Computed values

Q: What does r²SCAN molecular dynamics give for the recoil ejection of TiCl from the surface of initially bare TiN(100), then modified (added Cl: 1.4 per nm²) (kick along the outward normal to the group TiCl as a whole, which has 5 Ti-N bonds to the surface and whose Ti lies 2.35 Å below the highest atom, 0.71 nm² cell at 0 K, one trajectory after a recoil of 8.739 eV)?
A: The net restoring force F acting on the recoiling TiCl at 13.2 fs is 2.93 eV/Å, the net restoring force F acting on the recoiling TiCl at 24.17 fs is 4.06 eV/Å, the net restoring force F acting on the recoiling TiCl at 38.94 fs is 3.96 eV/Å, the net restoring force F acting on the recoiling TiCl at 58.43 fs is 2.64 eV/Å, the net restoring force F acting on the recoiling TiCl at 80.88 fs is 1.44 eV/Å and the net restoring force F acting on the recoiling TiCl at 111.76 fs is 0.81 eV/Å.